First-principles data

With transition-state theory on r2SCAN+rVV10, we obtain for tetrakis(dimethylamido)hafnium adsorbed on a full inhibitor layer of aniline (bound by aniline → C6H6N* + H*; 1.7 per nm²) on bare amorphous HfO2 (1.19 nm² cell) (remark: not checked against measurements; one patch of a glass that a learned potential made; with estimated vibrations) an Arrhenius activation energy of molecular desorption at 250 °C of 1.70 eV, a log10 of the prefactor of molecular desorption in s⁻¹ at 250 °C of 23.0, a log10 of the molecular desorption rate constant in s⁻¹ at 150 °C of 2.8, a log10 of the molecular desorption rate constant in s⁻¹ at 250 °C of 6.6 and a log10 of the molecular desorption rate constant in s⁻¹ at 350 °C of 9.2.
With rev-vdW-DF2//r2SCAN+rVV10, we obtain for the reaction MoCl5 → MoCl5* (in which the surface's Si-Si bond parts) on Si(110) surface with each topmost Si atom capped by one hydrogen atom (1.25 nm² periodic slab model) (remark: not checked against measurements) an energy of the adsorbed products relative to the separated reactants of 0.26 eV.
Calculations on the reaction [C6H5O]* + MoCl5 → Cl* + [C6H5O]MoCl4 at a full inhibitor layer of phenol (bound by phenol + OH* → C6H5O* + H2O; 4.1 per nm²) on non-crystalline SiO₂ with 4.1 surface OH groups per square nanometer (A = 1.45 nm², P = 10 Pa) with transition-state theory on HSE06-D3(BJ)//r2SCAN+rVV10 (remark: not checked against measurements; one patch of a glass that a learned potential made; the slab has a lower form; with estimated vibrations) yield an activation energy of the reaction from the adsorbed state, from the local Arrhenius slope at 400 °C of 2.83 eV, a log k (base 10, k in s⁻¹) for the surface reaction from the adsorbed state at 400 °C of -9.0, a log10 of the back-reaction rate constant in s⁻¹ at 400 °C of -2.0 and a log10 of the fraction of impinging molecules that react at 400 °C of -20.8.
Calculations on the reaction [C5H7O2]* + Hf(MeCp)2Me2 → Me* + [C5H7O2]Hf(MeCp)2Me* (Hf(MeCp)2Me2 = dimethylbis(methylcyclopentadienyl)hafnium) at a full inhibitor layer of acetylacetone (enol) (bound by Hacac → C5H7O2* + ½ H2; 2.7 per nm²) on W(110) (clean surface) (1.48 nm² periodic slab model) with r2SCAN+rVV10 (remark: not checked against measurements; a higher saddle may lie on the way; an unconfirmed saddle) yield an ETS relative to the separated reactants of 1.97 eV and an activation energy from the adsorbed state of 2.67 eV.
Calculations on the reaction Ru(tmm)(CO)3 → Ru(tmm)(CO)2* + CO* (Ru(tmm)(CO)3 = tricarbonyl(trimethylenemethane)ruthenium) at a full inhibitor layer of imidazole (bound by imidazole → C3H3N2* + ½ H2; 6.1 per nm²) on Cu(111) (clean surface) (1.48 nm² periodic slab model) with rev-vdW-DF2//r2SCAN+rVV10 (remark: not checked against measurements; a product has no bond to the surface, and might desorb; a surface atom is drawn up, over an unknown barrier) yield an energy of the adsorbed products relative to the separated reactants of 1.34 eV.
With rev-vdW-DF2//r2SCAN+rVV10, we obtain for the reaction Mo(PhEt)* + H2 → Mo(H2)* + PhEt on amorphous WO3 with 4.1 OH per nm² (a model of tungsten's native oxide), carrying the product of Mo(PhEt)2 → Mo(PhEt)* + PhEt (1.46 nm² periodic slab model) (remark: not checked against measurements; a lower path may exist; from a constrained structure, not a true saddle; one patch of a glass that a learned potential made; the precursor's own reaction is doubtful) an activation energy from the adsorbed state of 1.18 eV and an ETS relative to the separated reactants of 1.07 eV.
With HSE06-D3(BJ)//r2SCAN+rVV10, we obtain for the reaction MoCl5 → MoCl4(Cl)* + Cl* (in which the surface's Si-Cl bond parts, with what it took from the surface in brackets) on β-Si3N4(0001) with 6.0 Cl and 6.0 NH per nm² (1.50 nm² cell) (remark: not checked against measurements) an energy of the adsorbed products relative to the separated reactants of -0.49 eV.
With transition-state theory on rev-vdW-DF2//r2SCAN+rVV10, we obtain for the reaction [C5H4N]* + Mo(CO)6 → [C5H4N]Mo(CO)5* + CO at a full inhibitor layer of pyridine (bound by pyridine → C5H4N* + ½ H2; 4.5 per nm²), less one molecule per cell, on bare TiN(100) slab (A = 1.78 nm², P = 10 Pa) (remark: not checked against measurements; from a constrained structure, not a true saddle; its electronic state is in doubt; the final products' energy is unknown; with estimated vibrations) a log10 of the site-normalized net reaction rate in s⁻¹ at 150 °C, with competing channels neglected of -48.0, a log10 of the site-normalized net reaction rate in s⁻¹ at 250 °C, with competing channels neglected of -39.2 and a log10 of the site-normalized net reaction rate in s⁻¹ at 350 °C, with competing channels neglected of -33.2.
Calculations on the reaction O-H* + WOCl4 → O-WOCl3* + HCl at a full inhibitor layer of aniline (bound by aniline + OH* → C6H6N* + H2O; 4.5 per nm²), less one molecule per cell, on non-crystalline Al₂O₃ with 7.2 surface OH groups per square nanometer (1.11 nm² periodic slab model) with rev-vdW-DF2//r2SCAN+rVV10 (remark: not checked against measurements; from a constrained structure, not a true saddle; one patch of a glass that a learned potential made; the slab has a lower form; the true top may be higher) yield an ETS relative to the separated reactants of 1.50 eV, an activation energy from the adsorbed state of 2.09 eV and a ΔE‡ shift of the TS level by the inhibitor (inhibited − uninhibited, best site on each) of 2.58 eV.
With transition-state theory on rev-vdW-DF2//r2SCAN+rVV10, we obtain for the reaction TiI4 → TiI3* + I* at a full inhibitor layer of butanethiol (bound by BuSH → C4H9S* + ½ H2; 5.7 per nm²) on Ru(0001) (clean surface) (A = 1.57 nm², P = 10 Pa) (remark: not checked against measurements; from a constrained structure, not a true saddle; its electronic state is in doubt; the inhibitors move aside, over an unknown barrier; the top may be a constrained point on the way into the layer; with estimated vibrations) a log k (base 10, k in s⁻¹) for the surface reaction from the adsorbed state at 400 °C of -19.4.
With transition-state theory on optB88-vdW//r2SCAN+rVV10, we obtain for MoO2Cl2 adsorbed on a full inhibitor layer of aniline (bound by aniline → aniline*; 1.3 per nm²), less one molecule per cell, on bare Ir(111) (1.59 nm² cell) (remark: not checked against measurements; a better pose may have been missed; with estimated vibrations) an Arrhenius activation energy of molecular desorption at 400 °C of 2.02 eV, a log10 of the molecular desorption rate constant in s⁻¹ at 250 °C of -1.6, a log10 of the molecular desorption rate constant in s⁻¹ at 400 °C of 2.8 and a log10 of the molecular desorption rate constant in s⁻¹ at 550 °C of 5.5.
With transition-state theory on r2SCAN+rVV10, we obtain for MoF6 adsorbed on a full inhibitor layer of acetylacetone (enol) (bound by Hacac → C5H7O2* + ½ H2; 3.3 per nm²) on bare Mo(110) (1.54 nm² cell) (remark: not checked against measurements; each molecule is taken to wait as the bound ion; the adsorbed precursor is ionized, so this holds only at about one per cell; with estimated vibrations) an Arrhenius activation energy of molecular desorption at 400 °C of 1.54 eV, a log10 of the prefactor of molecular desorption in s⁻¹ at 400 °C of 15.3, a log10 of the molecular desorption rate constant in s⁻¹ at 250 °C of 0.4, a log10 of the molecular desorption rate constant in s⁻¹ at 400 °C of 3.8 and a log10 of the molecular desorption rate constant in s⁻¹ at 550 °C of 5.9.
Calculations on the reaction Mo(NMe2)3* + H2 → MoH(NMe2)2* + HNMe2 on a-TiO₂ (4.1 OH/nm²) after the reaction O-H* + Mo(NMe2)4 → O-Mo(NMe2)3* + HNMe2 (A = 1.46 nm², P = 10 Pa) with transition-state theory on r2SCAN+rVV10 (remark: not checked against measurements; a lower path may exist; its electronic state is in doubt; one patch of a glass that a learned potential made; the precursor's own reaction is doubtful; the product can fall back, so it assumes a further step that takes 1 s) yield a log10 of the site-normalized net reaction rate in s⁻¹ at 150 °C, with competing channels neglected of -11.9, a log10 of the site-normalized net reaction rate in s⁻¹ at 250 °C, with competing channels neglected of -9.0, a log10 of the site-normalized net reaction rate in s⁻¹ at 350 °C, with competing channels neglected of -6.5 and a log10 of the site-normalized net reaction rate in s⁻¹ at 450 °C, with competing channels neglected of -4.7.
With transition-state theory on optB88-vdW//r2SCAN+rVV10, we obtain for the reaction C4H10O3P* + H2O → BuPO3H2 + OH* at a full inhibitor layer of butylphosphonic acid (bound by BuPO3H2 → PC4H10O3* + ½ H2; 5.2 per nm²) on bare cubic TaN(100), distorted (A = 1.54 nm², P = 10 Pa) (remark: r2SCAN+rVV10 missed its lab check on layers' densities and losses; a structure isn't fully relaxed; its electronic state is in doubt; other bonds change too; the ideal slab's distortion is peculiar to this cell; the reference surface relaxed to a lower form) a log10 of the site-normalized net reaction rate in s⁻¹ at 150 °C, with competing channels neglected of -22.5, a log10 of the site-normalized net reaction rate in s⁻¹ at 250 °C, with competing channels neglected of -16.3, a log10 of the site-normalized net reaction rate in s⁻¹ at 350 °C, with competing channels neglected of -12.1 and a log10 of the site-normalized net reaction rate in s⁻¹ at 450 °C, with competing channels neglected of -9.1.
With HSE06-D3(BJ)//r2SCAN+rVV10, we obtain for the reaction O-H* + Hf(MeCp)2Me2 → O-Hf(MeCp)Me2* + MeCpH (Hf(MeCp)2Me2 = dimethylbis(methylcyclopentadienyl)hafnium) on amorphous MoO₃ surface bearing 4.1 OH groups per square nanometer, a model of the native oxide on Mo metal (1.46 nm² periodic slab model) (remark: not checked against measurements; one patch of a glass that a learned potential made) a net reaction energy with reactants and products at infinite separation of -0.83 eV.
With r2SCAN+rVV10, we obtain for the reaction RuEt(CO)2* + H2 → RuH(CO)2* + C2H6 on hydroxylated monoclinic ZrO2(-111), with 4.5 bridging OH per nm², carrying the product of O-H* + RuCpEt(CO)2 → O-RuEt(CO)2* + CpH (1.33 nm² periodic slab model) (remark: the reference surface relaxed to a lower form) a net Bader charge of the reacting Ru atom at the TS of 1.06 e and a net Bader charge of the reacting C atom at the TS of -0.22 e.